Simulation summary

A titanium atom occupying a nickel lattice site in trigonal Al3Ni2 (space group P-3m1) was studied in r²SCAN (remark: not checked against measurements), where its formation energy relative to that of Ti's most stable site (extreme Ni-rich limit, where a native defect costs no energy) equals 2.51 eV, its formation energy relative to that of Ti's most stable site (extreme Al-rich limit, where a native defect costs no energy) equals 1.52 eV and its formation energy relative to that of Ti's most stable site (chemical potentials midway between their two extremes) equals 2.01 eV. Within RPBE, a titanium atom occupying a vanadium lattice site in hexagonal VSi2 (space group P6222) (remark: not checked against measurements) is found to have a formation energy relative to that of Ti's most stable site (extreme V-rich limit, where a native defect costs no energy) of 0.12 eV, a formation energy relative to that of Ti's most stable site (extreme Si-rich limit, where a native defect costs no energy) of 0.00 eV and a formation energy relative to that of Ti's most stable site (chemical potentials midway between their two extremes) of 0.00 eV.